Simulation summary

- SiO2 (amorphous, surface OH: 4.1 nm⁻²), band of the bend of OH bonded to Si (one mode per cell) at the reacting site before the step O-H* + (O)2MoCl3* → (O)3MoCl2* + HCl (earlier: MoCl5 binds at O-H and loses Cl as HCl, then the grafted group loses Cl as HCl to another O-H), 1.5 nm² surface cell: r2SCAN+rVV10 (remark: not checked against measurements; one small patch, and a learned potential made the glass; noisy force constants) out-of-plane IR intensity per cell 34 km/mol